Simulation summary

In (space group R-3m), (10-11) surface, 11.5 Å film by DFT (PBE) => avg. NN distance r<sub>NN</sub> 3.263 angstrom, vertical distance between the film's topmost and bottommost nuclei 8.350 angstrom, shortest interatomic distance 3.263 angstrom
CaGe<sub>2</sub> (space group P6<sub>3</sub>mc) by PET-MAD-S 1.6 (machine-learned potential) => volume 23.5 Å^3/atom
Sr2HfTiO6 (space group I4/m), (100) surface, 8.4 Å film by PBE+U => ionization potential 5.88 eV
AlSc<sub>4</sub>N<sub>5</sub>(100) surface (space group I4/m), 10.4 Å slab by PET-OMat-S (machine-learned potential) => surface energy σ 1.60 J/m²
WMoP2Cl2 (space group P3m1), neutral P vacancy (next to 3 Mo), 24-atom cell by PBE+D3(BJ) => mean outward displacement of first-shell atoms from the defect site -0.006 angstrom, maximum host-atom displacement Δr<sub>max</sub> 0.116 angstrom
cubic SrTiO<sub>3</sub>, Lu dopant on a Sr site, x_Lu = 12.5% by DFT (r2SCAN) => calculated largest energy gap near the Fermi level 2.475 eV, calculated occupied-unoccupied gap 0.000 eV [experiment: undoped SrTiO3 (Pm-3m): band gap = 3.2 eV (298 K)]
Fe<sub>3</sub>W (space group Fm-3m) by DFT (PBEsol) => total magnetic moment per atom 1.34 μ_B/atom
Se (space group P3<sub>1</sub>21), neutral vacancy, 27-atom supercell, referenced to the pure elements by r2SCAN+D4 (remark: doubtful: it includes the strain energy of another functional's geometry) => defect formation energy 1.23 eV